NaLaS2 (space group R-3m)
functional: DFT-PBEsol
static ε<sub>r</sub>: 14

NaSbTe<sub>2</sub> (space group C2/m)
functional: DFT (r2SCAN)
remark: doubtful
static ε<sub>r</sub>: 73

Al<sub>2</sub>B<sub>3</sub>N<sub>5</sub> (space group I-4m2), at 4 GPa
functional: DFT-PBEsol
static ε<sub>r</sub>: 9

BeZnTe<sub>2</sub> (space group P-4m2)
functional: DFT-PBEsol
static ε<sub>r</sub>: 10

Al3BN4 (space group P-43m), +1% biaxial strain in the (110) plane, other dimensions held
functional: DFT (r2SCAN)
static ε<sub>r</sub>: 10

Rb<sub>2</sub>InBiCl<sub>6</sub> (space group R3)
functional: DFT (r2SCAN)
static ε<sub>r</sub>: 19

TlSbF<sub>4</sub> (space group C2), on the lattice of TlAsF4
functional: DFT (r2SCAN)
static ε<sub>r</sub>: 10

CsIrSe2 (space group P-3m1), on the lattice of CsIrS2
functional: DFT (r2SCAN)
static ε<sub>r</sub>: 11